Ca3Ni2Zn3 in Pnma by r2SCAN -> occupation n_3d per Ni atom 9.1, mean energy of the filled nickel 3d states measured from the Fermi level -1.51 eV, occupation n_3d per Zn atom 10, mean energy of the filled zinc 3d states measured from the Fermi level -7.24 eV